Calculated properties

ZrHfO4 [Pc], substitutional Sr on the Hf site, polar orthorhombic phase, Hf and Zr in alternate (001) planes, charge -1, spin 1/2, about C1 symmetry, nucleus: Zr with 7 O at 2.03 to 2.29 Å, 4.01 Å from the atom with the most spin by r2SCAN on HSE06 geometries (remark: this charge is never the stable one; the isotropic part lacks core polarization; in a test radical the isotropic part was over 25% off the all-electron value) => ⁹¹Zr dipolar hyperfine term T (A∥ = a_iso + 2T) -5.61 MHz
m-ZrO2, O monovacancy adjacent to substitutional Ca on the Zr site, charge +1, spin 1/2, on the O site with 3 Zr at a mean 2.09 Å, about C1 symmetry, nucleus: Zr with 7 O at 2.03 to 2.27 Å, 2.15 Å from the atom with the most spin by HSE06 (remark: this charge is never the stable one; the isotropic part lacks core polarization) => ⁹¹Zr dipolar hyperfine term T (A∥ = a_iso + 2T) 0.40 MHz